Computed values

1. the gas-phase dissociative electron attachment e⁻ + Mn(OH)(acac) → Mn(OH)⁻ + acac, acac: acetylacetonato: B2GP-PLYP-D3(BJ)//ωB97X-D3(BJ) (remark: not checked against measurements) thermochemical threshold energy at 0 K 3.64 eV